| Formula | Case | Theory | Remark | Bader charge of the reacting Sb at the TS [e] | Bader charge of the reacting F at the TS [e] | Bader charge of the reacting H at the TS [e] |
|---|---|---|---|---|---|---|
| bare GaSb(110) | etch step *Ga + *SbH2 + HF(g) → *Ga-F + SbH3(g) (HF turning SbH2 into SbH3; once the site has reacted with 2 HF), 1.58 nm² cell | r²SCAN+rVV10 | the reference surface relaxed to a lower form | 0.66 | -0.71 | 0.17 |